Simulation summary

MnPdF6 (space group P-31c) was studied in r2SCAN+U, where its calculated E_g equals 1.01 eV.
Cs2Sr3Si8 (space group R-3m) was studied in HSE06 hybrid DFT, where its calculated E_g equals 1.63 eV.
Within HSE06 hybrid DFT, Ca₅Si₂N₆ (space group C2/m, #12) is found to have a calculated E_g of 3.45 eV.
Within HSE06 hybrid DFT, cubic perovskite NiAgF₃ (space group Pm-3m, #221) is found to have a calculated E_g of 3.60 eV.
LiBaSeF (space group P4/nmm) was studied in HSE06 hybrid DFT, where its calculated E_g equals 4.13 eV.
Within r2SCAN meta-GGA, gadolinium dodecaboride (space group Fm-3m, #225) is found to have a calculated E_g of 0.00 eV.
Zr₂ZnN (zirconium zinc nitride) (space group Cmcm, #63) was studied in r2SCAN+rVV10, where its calculated E_g equals 0.00 eV.
Within DD-r2SCANH with spin-orbit coupling, copper thiophosphate (space group Pmn2₁, #31) is found to have a calculated E_g of 2.16 eV.
hexagonal barium fluoride was studied in PBE0, where its calculated E_g equals 8.93 eV. Experimentally, BaF2 (Fm-3m) has a band gap of 10.5 eV.
geversite (platinum diantimonide) was studied in r2SCAN+rVV10, where its calculated E_g equals 0.00 eV. Measurements on it find a band gap of 0.11 eV (single crystal, thermal gap, from intrinsic region 120-300 K, resistivity vs temperature).
Within HSE06 hybrid DFT, Ba₅Se₄ (barium selenide) (space group I4/m, #87) is found to have a calculated E_g of 0.00 eV.
Within HSE06 with spin-orbit coupling, thallium tetrathiophosphate (space group I-43m, #217) is found to have a calculated E_g of 1.76 eV. When Tl3PS4 (Pnma) is measured, the band gap is 2.0 eV (from S K emission and absorption edges, error 0.2 eV, X-ray emission and absorption).
Within r2SCAN+U, Na2TiIrO6 (space group P21/c) is found to have a calculated E_g of 0.00 eV.
Within r2SCAN+rVV10, PrB3O6 (space group C2/c) (remark: 4f levels left out) is found to have a calculated E_g of 6.22 eV.
Co₂Pt₃O₈ (cobalt platinum oxide) (space group R-3m, #166) was studied in r2SCAN+U, where its calculated E_g equals 0.69 eV.
KPO3 (space group P21/c) was studied in HSE06 hybrid DFT, where its calculated E_g equals 7.30 eV.
Within GGA-PBEsol, YNiSi (space group Pnma) is found to have a calculated E_g of 0.00 eV.
BaSi₃P₂S₄ (space group P1, #1) was studied in HSE06 hybrid DFT, where its calculated E_g equals 2.33 eV.
LaBiTe3 (space group R3m) was studied in r2SCAN+rVV10, where its calculated E_g equals 1.18 eV.
Within HSE06 hybrid DFT, Li₄FeH₆ (lithium iron hydride) (space group Im-3m, #229) is found to have a calculated E_g of 3.91 eV.
Within PBE+U, MnFeO₄H₂ (space group Fdd2, #43) is found to have a calculated E_g of 1.36 eV.
Within r2SCAN meta-GGA, Ba2YWO6 (space group Fm-3m) is found to have a calculated E_g of 0.00 eV.
barium manganese carbonate (space group R-3c, #167) was studied in r2SCAN meta-GGA, where its calculated E_g equals 3.26 eV.
TiSe₂O₆ (space group P2₁, #4) was studied in HSE06 hybrid DFT, where its calculated E_g equals 4.17 eV.